* a-HfO2 slab with 6.7 surface OH per nm², reaction O-H* + Hf(OtBu)4 → O-Hf(OtBu)3* + tBuOH (Hf(OtBu)4 = tetrakis(tert-butoxo)hafnium) at a full inhibitor layer of aniline (bound by aniline + OH* → C6H6N* + H2O; 4.2 per nm²), 1.19 nm² cell: HSE06-D3(BJ)//r2SCAN+rVV10 (remark: not checked against measurements; a surface atom is drawn up, over an unknown barrier; one patch of a glass that a learned potential made; the separated products may be too high) reaction energy from the separated reactants to the separated products 0.98 eV
* Mo(NH3)F* → MoF* + NH3* on the Mo/N-terminated β-Mo2N(001) surface: r2SCAN+rVV10//rev-vdW-DF2 (remark: this method puts whole depositions too far uphill; the program warned about an electronic state) surface reaction energy ΔE, each adsorbate in its own cell -0.26 eV
* reaction Ru(PhEt)(chd)* + O* → Ru(PhEt)* + cyclo[CH(O)CH2CH2CHCHCH]* on Ru(0001), PhEt: ethylbenzene, chd: 1,3-cyclohexadiene: r2SCAN+rVV10//rev-vdW-DF2 (remark: this method puts whole depositions too far uphill) surface reaction energy ΔE, each adsorbate in its own cell -1.44 eV
* the reaction SiF3I* → SiF2I* + F* on Ni/Si-terminated NiSi(111): r2SCAN+rVV10//rev-vdW-DF2 (remark: not checked against measurements) surface reaction energy ΔE, each adsorbate in its own cell -1.43 eV
* *COOH → *COH + *O over Co(0001): r2SCAN+rVV10//rev-vdW-DF2 (remark: not checked against measurements) surface reaction energy ΔE, each adsorbate in its own cell -0.12 eV
* reaction Rh(acac)3* → Rh(CH3C(O)CHC(CH2)O)(acac)2* + H* on Rh(111) precovered with 23.5 B per nm², 1.57 nm² cell, acac: acetylacetonate: r2SCAN+rVV10//rev-vdW-DF2 (remark: this method puts whole depositions too far uphill; the surface itself rearranges; the layer rearranges into a higher form than its reference, and a lower one may exist; the layer has a lower arrangement that the search missed; the search may have missed a lower arrangement of the layer; the slab's lower magnetic state isn't used) surface reaction energy ΔE, each adsorbate in its own cell -3.06 eV
* the reaction AlCpI2* → AlCpI* + I* on Al/Ir-terminated IrAl(110): r2SCAN+rVV10//rev-vdW-DF2 (remark: this method puts whole depositions too far uphill) surface reaction energy ΔE, each adsorbate in its own cell -0.53 eV
* borosilicate glass with four B to 15 Si (modelled as Si30B8O72), reaction B-O + NH3 → B-NH2 + H-O of one molecule with one B-O bond, at one 1.36 Å bond picked as typical, with the attacked B bonded to 3 O, and the leaving O to 1 B and 1 Si at an angle of 143° to the bond: r2SCAN+rVV10 (remark: this method missed its lab check on reaction energies; the glass is a bond-switching model) reaction energy relative to the gas-phase molecule and the pristine glass (negative = exothermic) 0.18 eV
* reaction Pt(acac)* → Pt* + acac* on Pt(111), acac: acetylacetonate: r2SCAN+rVV10//rev-vdW-DF2 (remark: this method puts whole depositions too far uphill) surface reaction energy ΔE, each adsorbate in its own cell 0.36 eV
* reaction 2 NH2* → NH3* + NH* on Hf/N-terminated HfN(100): rev-vdW-DF2 (remark: not checked against measurements; the program warned about an electronic state) surface reaction energy ΔE, each adsorbate in its own cell 1.08 eV
* step in which adsorbed CH3CH2OH and adsorbed F react to give adsorbed CH3CH2O and adsorbed HF on W(110): rev-vdW-DF2 (remark: not checked against measurements) surface reaction energy ΔE, each adsorbate in its own cell 0.09 eV
* *SiH2F2 → *SiHF2 + *H over Mo(321): optB88-vdW//rev-vdW-DF2 (remark: not checked against measurements) surface reaction energy ΔE, each adsorbate in its own cell -0.80 eV
* reaction Ir(acac)* + O* → Ir* + CH3C(O)2CHC(CH3)O* on Ir(111), acac: acetylacetonate: r2SCAN+rVV10//rev-vdW-DF2 (remark: this method puts whole depositions too far uphill) surface reaction energy ΔE, each adsorbate in its own cell 0.72 eV
* Ta(NH3)F4* → Ta(NH3)F3* + F* on the N-terminated ε-TaN(10-11) surface: RPBE//rev-vdW-DF2 (remark: this method puts whole depositions too far uphill) surface reaction energy ΔE, each adsorbate in its own cell -0.48 eV
* H transfer from adsorbed SiH2Cl2 to the Si/Ti-terminated C54-TiSi2(131) surface (unit cell with a < b < c) to give SiHCl2* and H*: r2SCAN+rVV10//rev-vdW-DF2 (remark: not checked against measurements) surface reaction energy ΔE, each adsorbate in its own cell -0.48 eV
* amorphous MoO3 with 4.1 OH per nm² (a model of molybdenum's native oxide), reaction MoCl5 → MoCl4* + Cl* at a full inhibitor layer of aniline (bound by aniline + OH* → C6H6N* + H2O; 2.7 per nm²), 1.46 nm² cell: rev-vdW-DF2//r2SCAN+rVV10 (remark: not checked against measurements; one patch of a glass that a learned potential made) reaction energy before product desorption, relative to the separated reactants -0.83 eV